## α-cristobalite SiO2(101) with 4.9 single silanols per nm², band of the twist of CH2 bonded to two C (one mode per cell) at the reacting site after the step O-H* + Si(nPr)Cl3 → O-Si(nPr)Cl2* + HCl, 1.6 nm² cell
r²SCAN+rVV10 results
remark: the product may have lower forms
share of the named motion in the band: 71 %